Calculated properties

Ba3Ga2N4 (space group Pnna) / HSE06 hybrid DFT / theoretical direct band gap: 2.77 eV / theoretical band gap with SOC: 2.65 eV / ρ_calc: 6.19 g/cm^3 / energy above the convex hull of competing phases: -21 meV atom⁻¹; vs measured: density 6.148 g/cm³ (orthorhombic, calculated from X-ray cell)
YPaO4 (space group I4_1/amd) / HSE06 hybrid DFT / theoretical direct band gap: 4.70 eV